Simulation summary

With r2SCAN meta-GGA, we obtain for Ta in bcc Mo at the Σ = 3 symmetric tilt boundary, GB plane (112), rotation axis [1-10] (Γ = 1/0.73 atoms/nm²) (remark: not checked against measurements) a surface segregation energy from a substitutional site in bulk Mo, solute at its most stable site on either fracture surface (negative if bound) of 0.02 eV.